{"compound": "monoclinic zirconia", "system": "pair made of a substitutional Ga impurity at the Zr site and a substitutional Ta impurity at the Zr site (GaZr–TaZr), charge +1, spin 1/2, about C1 symmetry, nucleus: Zr with 7 O at 2.04 to 2.27 Å, 2.27 Å from the atom with the most spin", "method": "DD-PBE0 on HSE06 geometries", "remark": "a lower, rearranged state exists", "e²qQ/h (⁹¹Zr) [MHz]": -33.9, "N↑ − N↓ in the atom's Voronoi cell [electrons]": -0.013}
{"compound": "zirconium silicate", "space_group": "I41/amd", "system": "pair made of an interstitial H atom and an interstitial H atom (H_i–H_i), charge +1, spin 1/2, about C1 symmetry, nucleus: Zr with 8 O at 2.16 to 2.49 Å, with the most spin", "method": "HSE", "remark": "not checked against measurements; this charge is never the stable one", "e²qQ/h (⁹¹Zr) [MHz]": -57.2, "asymmetry parameter η": 0.38}
{"compound": "HZO", "space_group": "Pc", "system": "pair made of a substitutional Al impurity at the Zr site and a substitutional Ta impurity at the Hf site (AlZr–TaHf), polar orthorhombic phase, Hf and Zr in alternate (001) planes, charge -1, spin 1/2, about C1 symmetry, nucleus: Zr with 7 O at 2.05 to 2.31 Å, 3.43 Å from the atom with the most spin", "method": "HSE", "remark": "not checked against measurements", "e²qQ/h (⁹¹Zr) [MHz]": 19.7, "asymmetry parameter η": 0.64}
{"compound": "aluminum nitride", "system": "pair made of a substitutional C impurity at the N site and a substitutional Zr impurity at the Al site (CN–ZrAl), charge +1, spin 1/2, about C3v symmetry, nucleus: Zr with 3 N at 2.04 Å and 1 C at 2.10 Å, part of the defect, 2.1 Å from the atom with the most spin", "method": "PBEsol on HSE06 geometries", "e²qQ/h (⁹¹Zr) [MHz]": -42.4, "N↑ − N↓ in the atom's Voronoi cell [electrons]": 0.123}